DFT results

Formula, Symmetry, Case, Functional, Result
stannite Cu2HgSnSe4, I-42m, (001) surface, r2SCAN meta-GGA, DFT-r2SCAN adsorption energy of atomic hydrogen 0.819 eV
Li2S4SnZn, #82, -, r2SCAN meta-GGA, volume per atom 21.3 A^3/atom